* I4/mcm Ni2B(110) on P4/nmm Ba2OTe(001): r²SCAN+rVV10 (remark: this method failed a lab check: work of separation) work of separation 1.18 J/m²